* sinoite (disilicon dinitride oxide), zinc at the silicon position, charge +1, spin 3/2, about C1 symmetry, nucleus: N with 2 Si at 1.74 to 1.75 Å and 1 Zn at 1.97 Å, with the most spin, mean of 2 alike: HSE (remark: not fully relaxed) PAW-sphere p spin population of the atom 0.533 electrons
* non-crystalline Si3N4 with 4.3 surface NH2 and 4.3 surface NH per square nanometer, tetrakis(dimethylamido)hafnium adsorbed on a full inhibitor layer of acetic acid (bound by AcOH + NH2* → C2H3O2* + NH3; 4.3 per nm²), 1.16 nm² cell: transition-state theory on r2SCAN+rVV10 (remark: not checked against measurements; one patch of a glass that a learned potential made; the slab has a lower form; with estimated vibrations) Arrhenius Ea for molecular desorption at 250 °C 0.76 eV, log10(ν_des / s⁻¹) for desorption of the intact molecule at 250 °C 19.1, log10(k_des/s⁻¹) for molecular desorption at 150 °C 10.0, log10(k_des/s⁻¹) for molecular desorption at 250 °C 11.8, log10(k_des/s⁻¹) for molecular desorption at 350 °C 12.9
* monoclinic zirconium(IV) oxide, titanium at the zirconium position, charge +2, spin 1, about C1 symmetry, nucleus: O with 1 Ti at 2.11 Å and 2 Zr at 2.27 to 2.33 Å, with the most spin: r2SCAN on HSE06 geometries (remark: a lower, rearranged state exists; in a test radical the isotropic part was over 25% off the all-electron value) ¹⁷O isotropic hyperfine coupling constant -45.7 MHz, anisotropic ¹⁷O hyperfine coupling constant b (A∥ = a + 2b) -57.2 MHz
* HfF4 precursor or reactant on an unpassivated α-MoO3(010) surface, coverage 0.77 per nm², intact: HSE06-D3//r2SCAN+rVV10 (remark: not checked against measurements) ΔE_ads (negative means binding) -0.70 eV
* bare TiN(100), inhibitor layer of hexamethyldisilazane (bound by SiMe3(NHSiMe3) → Si2C6H18N* + ½ H2), 1.78 nm² cell, 0.6 molecules per nm²: r2SCAN+rVV10 (remark: its electronic state is in doubt) vacuum level relative to the Fermi level, E_vac − EF 2.94 eV
* gas-phase dissociative ionization e⁻ + SiEtCl3 → SiEtCl2⁺ + Cl + 2 e⁻: B2GP-PLYP-D3(BJ)//ωB97X-D3(BJ) (remark: not checked against measurements) thermochemical threshold at 0 K 11.85 eV
* ZrCp(NMe2)3 adsorbed on bare cubic TaN(100), distorted, coverage 0.65 per nm², intact: rev-vdW-DF2 (remark: the same calculation in r2SCAN+rVV10 missed its lab check; the thin slab distorts; the surface is metastable, as it has a lower form) ΔE_ads (negative means binding) -3.20 eV
* oxygen vacancy (V_O) in amorphous indium gallium zinc oxide with In:Ga:Zn = 2:1:2, mean over sites: r²SCAN (remark: a learned potential made the glass; not checked against measurements) smallest single-jump barrier for the vacancy to move, charge +2 0.57 eV
* beta-gallium sesquioxide (C2/m), magnesium at the gallium position, in its lowest form at each charge: HSE (remark: not checked against measurements) minimum eigenvalue of the elastic dipole tensor P(q = -1), electron chemical potential at the VBM (positive for a defect that expands the host) 3.4 eV, elastic dipole P_mid (intermediate eigenvalue, positive for outward expansion of the crystal), charge -1, EF = VBM 3.6 eV, highest principal component of the elastic dipole tensor, P_max (charge state -1, Fermi level at the valence band maximum, positive for expansion of the host) 3.7 eV
* elementary step Al(C2H5)3Cl* + RuCl3* → Al(C2H5)2Cl* + Ru(C2H5)Cl3* on Al-terminated RuAl(100): harmonic transition-state theory on rev-vdW-DF2 (remark: this method missed its lab check on barriers; a pose with a barely broken bond is lower; a bond is so stretched that an adsorbate may be little more than its pieces; close to its periodic image, so may depend on the cell's size; the barrier may be far too high, as the path may not begin at the reactant's lowest pose; only an estimate, as no saddle converged) log₁₀(k1/s⁻¹), forward step, per site with θ = 1 for each adsorbed reactant, T = 200 °C 0.3, log₁₀(k1/s⁻¹), forward step, per site with θ = 1 for each adsorbed reactant, T = 300 °C 2.0, log₁₀(k1/s⁻¹), forward step, per site with θ = 1 for each adsorbed reactant, T = 400 °C 3.2
* Au adatom on a free-standing 1H-TaS2 monolayer with a V_S2 column vacancy (top and bottom S of the same column missing): r2SCAN+rVV10 on rev-vdW-DF2 geometries (remark: not checked against measurements; leaving the opening costs more; noisy, as this method makes the sheet falsely magnetic) out-of-plane migration barrier through the layer from the landing site 1.04 eV
* perovskite compound CaTiO3, (111) film clamped to the lattice of SrRuO3, space group Pc, pseudocubic axes a ≤ b ≤ c, single domain at 0 K and fixed strain: DFT-LDA (remark: the same calculation in r2SCAN+rVV10 missed its lab check; the cell is polar, so this may be a frozen ferroelectric's response; r2SCAN+rVV10 overestimates undoped CaTiO3's permittivity) lowest principal static dielectric constant 116, middle eigenvalue of ε_static 205, largest eigenvalue of the static dielectric tensor 205